At the r²SCAN+rVV10 level, amorphous Ta66Nb18Zr11La5 oxide (remark: a learned potential made the glass; this method failed its lab check; its conductivities tend to be low) shows a Allen-Feldman thermal conductivity (100 K) of 0.366 W/(m K), a Allen-Feldman thermal conductivity (150 K) of 0.497 W/(m K), a Allen-Feldman thermal conductivity (200 K) of 0.593 W/(m K), a Allen-Feldman thermal conductivity (250 K) of 0.664 W/(m K), a Allen-Feldman thermal conductivity (400 K) of 0.786 W/(m K) and a Allen-Feldman thermal conductivity (500 K) of 0.826 W/(m K).
According to r²SCAN+rVV10, a-Al0.55Si0.45OxNy (N/(N+O) = 0.42) (remark: a learned potential made the glass; this method failed its lab check; its conductivities tend to be low) has a Allen-Feldman thermal conductivity (600 K) of 1.65 W/(m K).